crystal  symmetry  case  functional  remark  result
orthorhombic ordered SbTe₀.₅Se₂.₅ (130)  Cmcm, no. 63  -  r2SCAN  on (130), O next to Sb, H to Se  r2SCAN E_act for surface dissociation of H₂O (gas-phase initial state) 0.32 eV; ETS for H₂O dissociation in r2SCAN 0.32 eV
orthorhombic Cr₁₆SiB₁₅ (013)  Amm2, no. 38  no spin  PBEsol  -  surface energy γ 3.34 J/m2
tetragonal In₂SeS₂  I4₁md, no. 109  -  HSE06  -  calculated minimum direct band gap 2.70 eV; calculated electronic band gap Eg with SOC included 2.64 eV
Sc13Hf15N29  Cm  -  r²SCAN+rVV10  -  modulus of rigidity 180 GPa; Young's modulus 433 GPa